{"formula": "GaZr4Se8", "sg": "R-3m", "xc": "r²SCAN+rVV10", "ω_p,a [eV]": 2.51, "ω_p,b [eV]": 2.51, "ω_p (E ∥ c) [eV]": 0.84, "largest principal plasma frequency [eV]": 2.51}
{"formula": "orthorhombic GaCa4Si3", "sg": "Pmm2", "xc": "r²SCAN+rVV10", "ω_p,a [eV]": 2.60, "ω_p,b [eV]": 3.35, "ω_p (E ∥ c) [eV]": 0.66, "largest principal plasma frequency [eV]": 3.35}
{"formula": "monoclinic Zr2InS4", "sg": "P2/m", "xc": "r²SCAN+rVV10", "ω_p,a [eV]": 3.08, "ω_p,b [eV]": 3.57, "ω_p (E ∥ c) [eV]": 1.47, "largest principal plasma frequency [eV]": 3.57}
{"formula": "C14 Ir2Mg", "xc": "r²SCAN+rVV10", "ω_p,a [eV]": 4.53, "ω_p,b [eV]": 4.53, "ω_p (E ∥ c) [eV]": 4.16, "largest principal plasma frequency [eV]": 4.53}
{"formula": "rhombohedral Ag2Br3", "sg": "R-3c", "xc": "r²SCAN+rVV10", "ω_p,a [eV]": 1.92, "ω_p,b [eV]": 1.92, "ω_p (E ∥ c) [eV]": 2.44, "largest principal plasma frequency [eV]": 2.44}
{"formula": "YNi2Ga2", "sg": "P4/nmm", "xc": "r²SCAN+rVV10", "ω_p,a [eV]": 5.14, "ω_p,b [eV]": 5.14, "ω_p (E ∥ c) [eV]": 3.59, "largest principal plasma frequency [eV]": 5.14}
{"formula": "orthorhombic Ac4P3S", "sg": "Cmmm", "xc": "r²SCAN+rVV10", "ω_p,a [eV]": 3.37, "ω_p,b [eV]": 3.33, "ω_p (E ∥ c) [eV]": 3.38, "largest principal plasma frequency [eV]": 3.38}
{"formula": "orthorhombic PdSr2", "sg": "Pnma", "xc": "r²SCAN+rVV10", "ω_p,a [eV]": 2.10, "ω_p,b [eV]": 1.95, "ω_p (E ∥ c) [eV]": 2.33, "largest principal plasma frequency [eV]": 2.33}
{"formula": "rhombohedral Ag2Sr3", "sg": "R-3", "xc": "r²SCAN+rVV10", "ω_p,a [eV]": 2.22, "ω_p,b [eV]": 2.22, "ω_p (E ∥ c) [eV]": 2.82, "largest principal plasma frequency [eV]": 2.82}
{"formula": "cubic BiSb4S8", "sg": "F-43m", "xc": "r²SCAN+rVV10", "ω_p,a [eV]": 1.08, "ω_p,b [eV]": 1.08, "ω_p (E ∥ c) [eV]": 1.08, "largest principal plasma frequency [eV]": 1.08}
{"formula": "monoclinic Sn2NiLu2", "sg": "C2/m", "xc": "r²SCAN+rVV10", "ω_p,a [eV]": 2.87, "ω_p,b [eV]": 3.22, "ω_p (E ∥ c) [eV]": 2.79, "largest principal plasma frequency [eV]": 3.22}
{"formula": "Ti2TaCo", "sg": "Fm-3m", "xc": "r²SCAN+rVV10", "ω_p,a [eV]": 4.75, "ω_p,b [eV]": 4.75, "ω_p (E ∥ c) [eV]": 4.75, "largest principal plasma frequency [eV]": 4.75}
{"formula": "orthorhombic Bi2Zr", "sg": "Pnnm", "xc": "r²SCAN+rVV10", "ω_p,a [eV]": 1.22, "ω_p,b [eV]": 1.81, "ω_p (E ∥ c) [eV]": 1.50, "largest principal plasma frequency [eV]": 1.81}
{"formula": "LiTi2S4", "sg": "C2/m", "xc": "r²SCAN+rVV10", "ω_p,a [eV]": 1.81, "ω_p,b [eV]": 3.74, "ω_p (E ∥ c) [eV]": 3.43, "largest principal plasma frequency [eV]": 3.74}
{"formula": "beta-Nb2N", "sg": "P-31m", "xc": "r²SCAN+rVV10", "ω_p,a [eV]": 3.58, "ω_p,b [eV]": 3.58, "ω_p (E ∥ c) [eV]": 4.50, "largest principal plasma frequency [eV]": 4.50}
{"formula": "RbBa2Bi2O7", "sg": "I4mm", "xc": "r2SCAN", "ω_p,a [eV]": 3.08, "ω_p,b [eV]": 3.08, "ω_p (E ∥ c) [eV]": 0.18}
{"formula": "hexagonal SnZnY", "sg": "P63/mmc", "xc": "r²SCAN+rVV10", "ω_p,a [eV]": 4.10, "ω_p,b [eV]": 4.10, "ω_p (E ∥ c) [eV]": 4.99, "largest principal plasma frequency [eV]": 4.99}
{"formula": "tetragonal GaAu3Pd4", "sg": "P4/mmm", "xc": "r²SCAN+rVV10", "ω_p,a [eV]": 5.77, "ω_p,b [eV]": 5.77, "ω_p (E ∥ c) [eV]": 6.72, "largest principal plasma frequency [eV]": 6.72}
{"formula": "hexagonal MnScGe", "sg": "P-62m", "xc": "r²SCAN+rVV10", "ω_p,a [eV]": 0.73, "ω_p,b [eV]": 0.73, "ω_p (E ∥ c) [eV]": 2.05, "largest principal plasma frequency [eV]": 2.05, "difference in squared plasma frequency (majority spin minus minority spin) [eV²]": 0}
{"formula": "hexagonal InCuLu", "sg": "P-62m", "xc": "r²SCAN+rVV10", "ω_p,a [eV]": 2.67, "ω_p,b [eV]": 2.67, "ω_p (E ∥ c) [eV]": 5.97, "largest principal plasma frequency [eV]": 5.97}
{"formula": "monoclinic Sn4TlS8", "sg": "C2/m", "xc": "r²SCAN+rVV10", "ω_p,a [eV]": 2.74, "ω_p,b [eV]": 2.75, "ω_p (E ∥ c) [eV]": 1.82, "largest principal plasma frequency [eV]": 2.75}
{"formula": "orthorhombic ThLaTe6", "sg": "Amm2", "xc": "r2SCAN", "ω_p,a [eV]": 6.71, "ω_p,b [eV]": 6.69, "ω_p (E ∥ c) [eV]": 0.17}
{"formula": "hexagonal GaSrGe", "sg": "P63/mmc", "xc": "r²SCAN+rVV10", "ω_p,a [eV]": 2.42, "ω_p,b [eV]": 2.42, "ω_p (E ∥ c) [eV]": 3.46, "largest principal plasma frequency [eV]": 3.46}
{"formula": "cubic Bi2Rh3La2", "sg": "I213", "xc": "r²SCAN+rVV10", "ω_p,a [eV]": 1.50, "ω_p,b [eV]": 1.50, "ω_p (E ∥ c) [eV]": 1.50, "largest principal plasma frequency [eV]": 1.50}